Calculated properties

Within AM05, MoNbAl₆ [C2/m] is found to have a total magnetic moment per atom of 0.0 Bohr magnetons per atom. Within MS-B86bl, rhombohedral BiFeO3 [R3c] is found to have a total magnetic moment per atom of 0.0 Bohr magnetons per atom. In the lab, BiFeO3 (perovskite) shows a saturation moment per atom of 0.01 μB (in a saturating field, 5 K, weak ferromagnetism of canted antiferromagnet, epitaxial film, SQUID magnetometry). Ni₂CuIn [P4/mmm] (in the Pd₂CuIn lattice) was studied in HSE12s, where its total magnetic moment per atom equals 0.5 Bohr magnetons per atom. PbRuTeO₆ [P312] (at a pressure of 5 GPa) was studied in r2SCAN, where its total magnetic moment per atom equals 0.2 Bohr magnetons per atom. Sr₂ScRuO₆ [Fm-3m] was studied in rSCAN (remark: not the ground state), where its total magnetic moment per atom equals 0.3 Bohr magnetons per atom. Fe₃Zn [Cmmm] was studied in r2SCAN, where its total magnetic moment per atom equals 1.9 Bohr magnetons per atom. Within LDA, MoF₅ [C2/c] is found to have a total magnetic moment per atom of 0.2 Bohr magnetons per atom. Ti3Ta2NbFe3Ru3 [Cmm2] was studied in PBEsol, where its total magnetic moment per atom equals 0.2 Bohr magnetons per atom. MgMnPt₄Au₂N₂ [I4/mmm] was studied in OFR2 (remark: not the ground state), where its total magnetic moment per atom equals 0.4 Bohr magnetons per atom. Within PBEsol, Ta₃Cr [Pm-3n] (in the Mo₃Cr lattice) (remark: doubtful: two programs disagree under PBEsol) is found to have a total magnetic moment per atom of 0.0 Bohr magnetons per atom. CoRhIn₂O₈ [P-1] was studied in r2SCAN, where its total magnetic moment per atom equals 0.3 Bohr magnetons per atom. Within HISS, W3Fe [Cmmm] is found to have a total magnetic moment per atom of 0.6 Bohr magnetons per atom. CrFe₂Pd₂ [I4/mmm] (at a pressure of 4.5 GPa) was studied in PBEsol+SOC (remark: doubtful: the result may owe much to the strain of another method's geometry), where its total magnetic moment per atom equals 0.7 Bohr magnetons per atom. Ruddlesden-Popper Sr₂MnO₄ (+1.2% biaxial strain parallel to (100)) was studied in HSE06 (remark: not the ground state), where its total magnetic moment per atom equals 0.4 Bohr magnetons per atom. FeGa₂Te₄ [P-42m] (-2.4% [001] uniaxial strain) was studied in TM (remark: not the ground state), where its total magnetic moment per atom equals 0.6 Bohr magnetons per atom. Within PBEsol, MnFe₂Ni [I4/mmm] (+2% biaxial (001) strain at constant perpendicular cell length) (remark: doubtful) is found to have a total magnetic moment per atom of 0.5 Bohr magnetons per atom. Within r2SCAN+SOC, FeTe [Fm-3m] (remark: not the ground state) is found to have a total magnetic moment per atom of 1.8 Bohr magnetons per atom. Within r2SCAN, SrCoF₆ [R-3m] (+2.25% [1-100] uniaxial strain) is found to have a total magnetic moment per atom of 0.6 Bohr magnetons per atom. Within AM05, ordered Ni₂Sn₀.₅Si₀.₅O₄ [F-43m] is found to have a total magnetic moment per atom of 0.6 Bohr magnetons per atom. MnBeZn₂O₄ [I-42m] (-1.6% [110] uniaxial strain) was studied in HSE06, where its total magnetic moment per atom equals 0.6 Bohr magnetons per atom. Within r2SCAN, TiMnTe₄ [P-3m1] is found to have a total magnetic moment per atom of 0.5 Bohr magnetons per atom. Cs₂IrClBr₅ [I4mm] was studied in r2SCAN, where its total magnetic moment per atom equals 0.1 Bohr magnetons per atom. LiRuF₆ [P312] (+1.2% biaxial strain parallel to (0001)) was studied in HSE06, where its total magnetic moment per atom equals 0.4 Bohr magnetons per atom. Within optB88-vdW, MoO₂ [Fm-3m] is found to have a total magnetic moment per atom of 0.7 Bohr magnetons per atom.